Computed values

Within N12, monoclinic Ba2BiCa2Hg4Sb3 [Cm, monoclinic] is found to have a computed band gap of 0.00 eV.

monoclinic AgMgSr2 [P21/m, monoclinic] was studied in r2SCAN, where its density of states N(E) averaged over approximately E_F ± 0.2 eV equals 0.756 states/eV per atom, its shear modulus (VRH average) equals 7.37 GPa, its Young's modulus (Voigt–Reuss–Hill average) equals 19.97 GPa, its Poisson's ratio from the Hill-averaged bulk and shear moduli equals 0.354, its longitudinal wave velocity of the polycrystalline aggregate equals 3.018 km/s and its isotropic aggregate V_S equals 1.433 km/s.

rhombohedral Cr3S8Ta [R-3m, rhombohedral] (parallel spin configuration) was studied in HSE06, where its largest atomic spin magnetic moment equals 2.887 μ_B.

Within PBEsol, Pb2CdS2Se [Imm2] is found to have a computed band gap of 0.30 eV.

Within r2SCAN, orthorhombic AsCu3Te4 [Pmn21, orthorhombic] is found to have a density of states N(E) averaged over approximately E_F ± 0.4 eV of 0.396 states/eV per atom.

orthorhombic CS2 [Pnma, orthorhombic] was studied in rVV10, where its frequency of the lowest Γ-point optical mode (negative values denote imaginary frequencies) equals 25.44 1/cm.

Within HSE06, cubic FeIr3 [Pm-3m, cubic] is found to have a computed band gap of 0.00 eV.

Within PBEsol, monoclinic Mn2S2SeSn [C2/m, monoclinic] (remark: not the ground state; without LO-TO splitting) is found to have a maximum zone-center phonon frequency (no LO-TO splitting) of 338 1/cm.

tetragonal As4InScY2 [I-4m2, tetragonal] was studied in PET-MAD-S 1.6 (machine-learned potential) (remark: without LO-TO splitting), where its maximum zone-center phonon frequency (no LO-TO splitting) equals 212 1/cm.

monoclinic AgAl4Co2Ir [C2/m, monoclinic] (C2/m ordering) was studied in HSE06, where its computed band gap equals 0.00 eV.

Within HSE06, Ag2UF8 [I4/mmm] is found to have a computed band gap of 2.93 eV.

Within optB86b-vdW, Au2InGa2 [P63/mmc] is found to have a density of states N(E) averaged over approximately E_F ± 0.2 eV of 0.350 states/eV per atom.

BaBe2ZnB2O6F2 [P-3] was studied in PBEsol, where its volume per atom equals 10.0 Å^3/atom.

Within r2SCAN, tetragonal Cs2F2I4Sn [I4/mmm, tetragonal] is found to have a m_e* of 0.56 mₑ.

Within HSE06, tetragonal AlCoIrMn [P4222, tetragonal] is found to have a computed band gap of 0.00 eV.

Within r²SCAN-L, Fe4Pt4Ni [I4/mmm] is found to have a density of states N(E) averaged over approximately E_F ± 0.2 eV of 0.964 states/eV per atom, a spin polarization near E_F of -62.45 % and a largest atomic spin magnetic moment of 2.917 μ_B.

rhombohedral Cu4NiPt2 [R3m, rhombohedral] was studied in PBEsol, where its magnetization M equals 0.11 μ_B/atom.

Within MACE-MPA-0 (machine-learned potential), rhombohedral Cu3In2Sn3 [R-3m, rhombohedral] is found to have a volume per atom of 21.5 Å^3/atom.

Within r2SCAN, rhombohedral BBe2HO3 [R-3c, rhombohedral] (+3% (0001) biaxial strain) is found to have a harmonic average of the effective mass of holes over crystal directions of 1.537 mₑ and an average in-plane stress (tensile positive) of 11.48 GPa.

ZrTiO4 [I41md] (at 3 GPa) was studied in revTPSS, where its harmonic average of the effective mass of holes over crystal directions equals 1.991 mₑ.

Within BEEF-vdW, Au3Cd [I4/mmm] (on the lattice of Au3In) is found to have a computed band gap of 0.00 eV.

Within rVV10, monoclinic CI2OS [P21/c, monoclinic] is found to have a harmonic average of the effective mass of holes over crystal directions of 1.360 mₑ, a shear modulus (VRH average) of 4.83 GPa, a Young's modulus (Voigt–Reuss–Hill average) of 12.40 GPa and a Poisson's ratio from the Hill-averaged bulk and shear moduli of 0.284.

rhombohedral HgMnZn3Zr [R3m, rhombohedral] was studied in MVS, where its magnetization M equals 0.29 μ_B/atom.

orthorhombic Br4CsCu2Tl [I222, orthorhombic] was studied in r2SCAN, where its volume per atom equals 34.8 Å^3/atom.

Within SCAN, tetragonal GeNiZr [P4/nmm, tetragonal] (at 15 gigapascals) is found to have a density of states N(E) averaged over approximately E_F ± 0.2 eV of 0.469 states/eV per atom.

ε1-Cu3Ge [Pmmn] (-2% uniaxial strain along [100]) was studied in SOGGA11, where its density of states N(E) averaged over approximately E_F ± 0.2 eV equals 0.284 states/eV per atom.

Pt2Mo-type Ni2V (+3.6% (001) biaxial strain) was studied in r2SCAN, where its density of states N(E) averaged over approximately E_F ± 0.2 eV equals 0.934 states/eV per atom, its mean Fermi speed equals 3.298 10⁵ m/s and its average in-plane stress (tensile positive) equals 13.81 GPa.

Within PBEsol, tetragonal BeMnS4Zn2 [I-42m, tetragonal] (with the lattice vectors of MgBeZn2S4) is found to have a threshold energy for strong absorption (10 per micrometer) of 3.137 eV, an optical reflectance for 589 nm light of 22.55 %, a real part of the complex refractive index at 589 nm of 2.808, an Im(ñ) at 589 nm of 0.040, a real part of the complex refractive index at 193 nm of 2.548 and an Im(ñ) at 193 nm of 1.773.

Within HSE06, trigonal Bi2Pb2S5 [P-3m1, trigonal] (P-3m1 ordered phase, 0% dissimilar pairs) (remark: doubtful: it includes the strain energy of another functional's geometry) is found to have a total energy minus that of the P-3m1 configuration in which 29% of pairs are unlike of 187.1 meV/atom.

TaWSi2C4 [P3m1] was studied in PET-OMAD-S (machine-learned potential), where its volume per atom equals 11.8 Å^3/atom.

cubic CuLaO3 was studied in GW (G₀W₀@PBEsol), where its density of states N(E) averaged over approximately E_F ± 0.2 eV equals 0.207 states/eV per atom.

Zr7Mo [P4/mmm] was studied in PET-OMAD-S (machine-learned potential), where its heat of formation equals 0.06 eV/atom.